With WC, we obtain for RuIn₂ intermetallic in Fddd, orthorhombic a computed band gap of 0.00 eV.
With PET-OMat-S (machine-learned potential), we obtain for Gd₂Si₂O₇ in C2/m, monoclinic a lowest optical phonon at the zone centre (negative if imaginary) of 75.26 cm⁻¹.